First-principles data

According to DFT (LDA), ZrCu6Al (P4/mmm, No. 123) has a near-Fermi-level density of states (DOS, window half-width ≈ 0.2 eV) of 0.576 states/eV per atom. At the r²SCAN+rVV10 level, ZrMoSe2Te2 (P-3m1) (remark: doubtful) shows a near-Fermi-level density of states (DOS, window half-width ≈ 0.2 eV) of 0.499 states/eV per atom.